With PBE, we obtain for the η-AuSn4 (001) surface (space group Ccce) (film thickness 9.8 Å) a density of states within about 0.2 eV of the Fermi energy of 0.473 states/eV per atom.
Experiment gives bulk Si (4H, P63/mmc) an optical gap of 1.2 eV (single crystal). Calculations on the hexagonal diamond Si (11-20) surface (space group P63/mmc) (H-passivated thin film, t = 11.5 Å) with r2SCAN yield a calculated band gap of 1.4 eV.